Calculated properties

1. Ru4Ir5 in I4/mmm, no. 139: GAM formation energy -0.02 eV/atom
2. MgZnGe in P63/mmc, no. 194: hybrid DFT (HSE06) formation energy -0.05 eV/atom
3. Ta4Hf5 in P-3m1, no. 164: DFT-LDA (remark: doubtful: it includes the strain energy of another functional's geometry) formation energy 0.15 eV/atom
4. Ni5Sn in C2/m, no. 12: DFT-LDA (remark: doubtful: it includes the strain energy of another functional's geometry) formation energy -0.06 eV/atom
5. Ir7Sn in Fm-3m, no. 225: hybrid DFT (HSE06) formation energy -0.02 eV/atom
6. Sr4Zn3Si in Pmm2, no. 25: PET-MAD-S 1.6 (machine-learned potential) formation energy -0.30 eV/atom
7. Ag13In3 in Amm2, no. 38: hybrid DFT (HSE06) formation energy -0.05 eV/atom
8. AgAu4PdSn2 in Pmm2, no. 25: DFT (r2SCAN) formation energy -0.07 eV/atom
9. Mg2La2Sb2N in I4/mmm: DFT-LDA formation energy -1.12 eV/atom
10. Ba2Ru4As3P in Amm2, no. 38: DFT (r2SCAN) formation energy -0.89 eV/atom
11. Ca6In2O in Fm-3m, no. 225: PBEsol+D3(BJ) (remark: doubtful: it includes the strain energy of another functional's geometry) formation energy -0.96 eV/atom
12. CdZn2HgSe3Te in Cc, no. 9: hybrid DFT (HSE06) formation energy -0.62 eV/atom
13. CaAg6Ga2 in P4/mmm, no. 123: hybrid DFT (HSE06) formation energy -0.15 eV/atom
14. CH4As2Te in P21/c, no. 14: r²SCAN+D3(BJ) formation energy 0.51 eV/atom
15. Rb2SrCdSb2 in P-4m2, no. 115: DFT-LDA (remark: doubtful: it includes the strain energy of another functional's geometry) formation energy -0.60 eV/atom
16. Mg3TiRh4 in P4/mmm, no. 123: r²SCAN-L formation energy -0.66 eV/atom
17. MnNi5Al4 in P4/mmm, no. 123: MACE-MPA-0 (machine-learned potential) formation energy -0.54 eV/atom
18. W8Pt in I4/mmm: hybrid DFT (HSE06) formation energy 0.13 eV/atom
19. PdCu15 in P-6m2: DFT-LDA (remark: doubtful: it includes the strain energy of another functional's geometry) formation energy 0.01 eV/atom
20. Mg4CdHgS6 in P1, no. 1: DFT (PBEsol) formation energy -1.07 eV/atom
21. TaRh2 in Immm, no. 71: PET-OMat-S (machine-learned potential) formation energy -0.42 eV/atom
22. Nb4N3 in R-3m, no. 166: PET-MAD-S 1.6 (machine-learned potential) formation energy -1.04 eV/atom
23. Sn4Cd2STe5 in P3m1, no. 156: DFT (r2SCAN) formation energy -0.32 eV/atom
24. Co3Ge2Se2 in R-3m, no. 166: rSCAN (remark: doubtful: it includes the strain energy of another functional's geometry) formation energy 0.02 eV/atom